First-principles data

Formula, Space group, System, Theory, "Distance between the slab's top and bottom atomic planes, not counting H [Å]", Minimum interatomic distance excluding H atoms [Å]
diamond cubic Si, Fd-3m, "(001) surface, 6.8 Å film, hydrogen-capped", r2SCAN meta-GGA, 5.384, 2.340
wurtzite SiC (10-10) surface, -, "10.7 Å film, hydrogen-capped", DFT (PBE), 8.899, 1.884
zinc-blende Si0.5Ge0.5 (110) surface, -, "11.9 Å film, hydrogen-capped", DFT (PBE), 9.826, 2.403